HSE06 on r²SCAN geometries run on amorphous InGaZnO₄ generated with a cooling rate of 270 K/ps, In atom (bonded to 6 O at 2.15 to 2.35 Å), defect-free, quenched sample 5 (remark: such values missed their lab check, which had only other elements; a learned potential made the glass) finished: quadrupole coupling C_Q of ¹¹⁵In = -168 MHz
HSE06 on r²SCAN geometries run on In-Ga-Zn oxide (amorphous, 1:1:2 metal atomic ratio), In atom (bonded to 4 O; 3.82 Å from the defect) at an O vacancy (charge +2; the missing O was bonded to 2 Ga and 1 Zn; nearest metals Ga at 2.1 Å, Zn at 2.4 Å, Zn at 3.1 Å, Ga at 3.2 Å and Zn at 3.5 Å) (remark: such values missed their lab check, which had only other elements; a learned potential made the glass) finished: quadrupole coupling C_Q of ¹¹⁵In = -153 MHz
r²SCAN with semicore states run on In₂O₃ (amorphous), In atom (bonded to 6 O at 2.06 to 2.53 Å), defect-free, quenched sample 4 (remark: such values missed their lab check, which had only other elements; a learned potential made the glass) finished: quadrupole coupling C_Q of ¹¹⁵In = 248 MHz
HSE06 on r²SCAN geometries run on amorphous In-Ga oxide (In:Ga = 3:1), In atom (bonded to 6 O at 2.13 to 2.38 Å), defect-free, quenched sample 1 (remark: such values missed their lab check, which had only other elements; a learned potential made the glass) finished: quadrupole coupling C_Q of ¹¹⁵In = -240 MHz
HSE06 on r²SCAN geometries run on In-Ga-Zn oxide (amorphous, 3:1:1 metal atomic ratio), In atom (bonded to 6 O; 3.24 Å from the defect) at an O vacancy holding one H (charge +1; as H on metal; the missing O was bonded to 3 In; nearest metals In at 2.0 Å, In at 2.1 Å, In at 2.2 Å, In at 3.2 Å and Ga at 3.6 Å) (remark: such values missed their lab check, which had only other elements; a learned potential made the glass) finished: quadrupole coupling C_Q of ¹¹⁵In = 220 MHz
LAK on r²SCAN geometries run on In-Ga-Zn oxide (amorphous, 5:1:6 metal atomic ratio), In atom (bonded to 5 O at 2.07 to 2.23 Å), defect-free, quenched sample 1 (remark: such values missed their lab check, which had only other elements; a learned potential made the glass; the sign means little, as η is near 1) finished: quadrupole coupling C_Q of ¹¹⁵In = 207 MHz
DFT-r2SCAN run on In-Ga-O in the amorphous phase (In:Ga at. ratio 1:1), In atom (bonded to 5 O; 3.47 Å from the defect) at an O vacancy (charge 0; the missing O was bonded to 1 In and 3 Ga; nearest metals In at 1.5 Å, Ga at 1.6 Å, Ga at 2.7 Å, Ga at 2.7 Å and Ga at 3.1 Å) (remark: such values missed their lab check, which had only other elements; a learned potential made the glass; includes a lasting rearrangement of the glass) finished: quadrupole coupling C_Q of ¹¹⁵In = -364 MHz, field-gradient asymmetry η = 0.62
LAK on r²SCAN geometries run on amorphous In-Ga-Zn oxide (In:Ga:Zn = 2:1:1), In atom (bonded to 5 O; 3.97 Å from the defect) at an O vacancy holding two H (charge +2; as one H on metal and a hydroxyl; the missing O was bonded to 2 Ga and 1 Zn; nearest metals Ga at 1.8 Å, Ga at 1.9 Å, Zn at 2.1 Å, Ga at 2.5 Å and Ga at 3.7 Å) (remark: such values missed their lab check, which had only other elements; a learned potential made the glass) finished: quadrupole coupling C_Q of ¹¹⁵In = 235 MHz